* hafnium(IV) oxide (HfO2) (space group P21/c), baddeleyite structure, axes a < b < c, β = 100°, in compression along [100], other stresses relaxed: r²SCAN length of the most stretched Hf–O bond at 10% compressive strain 2.239 angstrom, length of the most stretched Hf–O bond at 12% compressive strain 2.265 angstrom, length of the most stretched Hf–O bond at 14% compressive strain 2.292 angstrom